Q: What does DFT-r2SCAN give for copper zinc indium sulfide (Cu2ZnIn2S5) (C2221)?
A: The ρ is 4.63 g/cm³, the energy relative to competing phases is 3 meV atom⁻¹ and the energy of cohesion is 3.58 eV/atom.

Q: What does G₀W₀@r2SCAN give for CdZn4Te4Se (Imm2)?
A: The calculated G₀W₀ quasiparticle band gap is 2.25 eV.

Task: estimate the G₀W₀@r2SCAN result for lanthanum hafnium oxide (La2Hf3O9) (C2/m).
Answer: calculated G₀W₀ quasiparticle band gap 5.73 eV

Q: What does r2SCAN+U give for rubidium titanium oxide (Rb2Ti4O9) (C2/m)?
A: The formation energy per atom is -3.09 eV/atom.

Q: What does DFT-r2SCAN give for the (211) face of CeIn3 intermetallic (Pm-3m)?
A: The surface formation energy is 0.88 J/m2.

Q: What does r2SCAN, against HSE06's band edges give for substitutional Mn on the Sc site in bismuth scandium sulfide (Bi3ScS6) (R-3)?
A: The donor depth below E_c is 1.36 eV, the acceptor transition level relative to the valence band maximum is 1.20 eV and the ionisation energy of the defect's deepest level with respect to the closer band edge is 1.20 eV.

Q: What does r2SCAN, of the electrons alone, at long wavelengths give for mercury cadmium telluride (HgCd4Te5) (R3m)?
A: The n is 2.947 and the Δn is 0.077.

Task: estimate the RPBE result for the (110) face of ZrCoGa2 intermetallic (I4mm) (slab: large).
Answer: hydrogen adsorption energy calculated with the RPBE functional -0.51 eV

Q: What does DFT-HSE06 give for clinopyroxene CaZnGe2O6 (C2/c)?
A: The formation energy per atom is -2.03 eV/atom.

Q: What does DFT-r2SCAN give for Mn3FeAl4 intermetallic (P4/mmm)?
A: The magnetization M is 0.11 μ_B/atom.

Q: What does r2SCAN+U give for NiAl2O4 (Pnma)?
A: The ρ is 4.43 g/cm³.
Experimentally, NiAl2O4 (spinel, Fd-3m) has a density of 4.51 g/cm³ (X-ray density).

Task: estimate the DFT-r2SCAN result for a (11-22)-oriented B8 AlAs surface.
Answer: surface formation energy 0.63 J/m2

Task: estimate the DFT-r2SCAN result for cobalt aluminum silicide (Co3Al2Si) (P-3m1).
Answer: elastic shear modulus 119 GPa and tensile modulus 301 GPa

Q: What does DFT-r2SCAN give for HfZrW4 intermetallic (F-43m)?
A: The elastic shear modulus is 97 GPa and the tensile modulus is 255 GPa.

Q: What does the study of a defect (r2SCAN, against HSE06's band edges) give for substitutional N on the O site in Ba3Te2O9 (P63/mmc)?
A: The E_form (mid-gap Fermi level, growth conditions favoring the defect) is 4.26 eV.

Task: estimate the DFT-r2SCAN result for the (0001) face of Sr2Mg7 intermetallic (R-3m).
Answer: surface formation energy 0.67 J/m2